gas-phase reaction SiHBr3 → SiBr3 + H by optB88-vdW//PBE0-D3(BJ) (remark: not checked against measurements) => reaction enthalpy at 298 K 349.3 kJ/mol